surface reaction CH$_3$C(O)$_2$CHC(CH)O* + O* ⟶ CH$_3$C(O)$_2$CHC(C)O* + OH* on the Mo(110) slab | harmonic transition-state theory on optB88-vdW//rev-vdW-DF2 (remark: the same calculation in rev-vdW-DF2 missed its lab check on barriers) | lg(k$_f$/s⁻¹) at 200 °C, site-normalised, unit coverages -1.7 | lg(k$_f$/s⁻¹) at 300 °C, site-normalised, unit coverages 0.9 | lg(k$_f$/s⁻¹) at 400 °C, site-normalised, unit coverages 2.7 | log10 of the reverse rate constant in s⁻¹ at 300 °C, per site at unit coverages 8.3
loss of one Cl atom from adsorbed SiHCl$_2$ to the surface, forming SiHCl* and Cl*, on Si-terminated NiSi$_2$(111) | optB88-vdW//rev-vdW-DF2 (remark: the same calculation in rev-vdW-DF2 missed its lab check) | activation energy (E$_a$) relative to the adsorbed reactant state 0.79 eV
Si$_2$H$_6$(ads) → SiH$_3$SiH$_2$(ads) + H(ads) on Ru(0001) at an O precoverage of 11.8 nm⁻², slab area 1.02 × 10⁻¹⁴ cm² per cell | harmonic transition-state theory on rev-vdW-DF2 (remark: this method missed its lab check on clean surfaces' barriers; it may split as it lands) | decadic logarithm of the forward rate coefficient in s⁻¹ at 200 °C 12.0 | decadic logarithm of the forward rate coefficient in s⁻¹ at 300 °C 12.1 | decadic logarithm of the forward rate coefficient in s⁻¹ at 400 °C 12.1
fluorinated m-HfO$_2$($\bar{1}$11) slab with 18.3 F atoms per nm² of surface, surface O atom (bonded to 3 Hf; 3.2 Å below the adsorbate-free surface's top heavy atom; one of 2 alike) beside intact adsorbed SiMe3(NMe2), θ = 0.76 nm⁻² | HSE06 ΔSCF on r²SCAN+rVV10 geometries (remark: its lab check passed, but had no case like this; the surface is metastable, as it has a lower form; a bond of the surface opens) | O 1s core-electron binding energy (CEBE) from the adsorbate-free substrate's vacuum level on a scale anchored to one measured line 537.66 eV | O 1s binding energy shift relative to the substrate peak -0.29 eV
initially bare α-quartz SiO2(0001), closed by siloxane bridges, after replacing 2.8 O per nm² by 2 F each, 1.44 nm² cell | r²SCAN+rVV10 (remark: a rebuilt layer, which a real surface needn't reach) | number of broken back bonds per cell 1
ordered Hf$_{0.5}$Zr$_{0.5}$O$_2$ in P2$_1$, substitutional As on the O site, ordered alloy, Wyckoff position 2a, neighbors: 2 Zr + 1 Hf + 1 O, mean distance 2.21 Å | r2SCAN | number of unpaired electrons (q = +7) 0.0 | number of unpaired electrons (q = +5) 0.0 | number of unpaired electrons (q = +3) 0.0 | number of unpaired electrons (q = +1) 0.0 | number of unpaired electrons (q = 0) 1 | number of unpaired electrons (q = -1) 0.0
diamond cubic silicon in Fd$\bar{3}$m, Pt on a lattice site adjacent to C on a lattice site, charge -1, spin 1/2, about Cs symmetry, nucleus: Pt with 1 C at 2.19 Å and 3 Si at 2.34 to 2.40 Å, part of the defect and with the most spin | r²SCAN on HSE06 geometries (remark: transition-metal guests' couplings missed their lab check; the orbital term is left out, and may be large; in a test radical the isotropic part was over 25% off the all-electron value) | axial component (A$_∥$ − A$_{iso}$)/2 of the ¹⁹⁵Pt hyperfine tensor 221 MHz
Si–H bond cleavage in Si(OH)F$_2$-H by OH⁻ in aqueous solution, 3 added explicit waters, c(etchant) = 1 mol/L, along the associative path | LC-ωPBE-D3(BJ)/SMD//B3LYP-D4 (remark: this method missed its lab check; the change with temperature is unreliable) | common logarithm of the transition-state theory (TST) rate per bond per second in 1 molar etchant at 80 °C 1.8
gaseous CoH(CO)3, name: tricarbonylhydridocobalt | ωB97X-D3(BJ) | E$_{ZPE}$ 0.871 eV | lowest harmonic wavenumber ν̃_min 26 1/cm | highest harmonic frequency ω$_{max}$ 2223 1/cm
a-InGaZnO$_4$, Ga atom (bonded to 5 O; to 4 O without the defect; 3.22 Å from the defect) at an O vacancy holding one H (charge +1; as H on metal; the missing O was bonded to 2 Ga and 2 Zn; nearest metals Zn at 1.7 Å, Ga at 1.7 Å, Ga at 2.3 Å, Zn at 2.6 Å and Zn at 3.6 Å) | LAK on r²SCAN geometries (remark: such values missed their lab check; a learned potential made the glass) | ⁷¹Ga NMR quadrupolar coupling parameter C_Q 30.2 MHz
SiO2 on the polar faces of Al0.25Ga0.75N, N atom (bonded to 1 H at 1.02 Å, 2 Al at 1.90 Å and 1 Ga at 1.95 Å; 0.9 Å into the Al0.25Ga0.75N from the interface at the N face (000-1) of Al0.25Ga0.75N) in a stack | r²SCAN ΔSCF on HSE06 geometries (remark: atoms' shifts narrowly missed their lab check; one small model of the interface) | ΔBE(N 1s) vs. the Al$_{0.25}$Ga$_{0.75}$N interior mean 0.80 eV
4H-silicon carbide, substitutional B on the Si site adjacent to substitutional Al on the Si site, 4H host, defect with charge -1 and Cs point-group symmetry | r2SCAN | mean B–C distance (defect B to 3 C neighbours) 1.644 Å | net spin magnetic moment 1 μB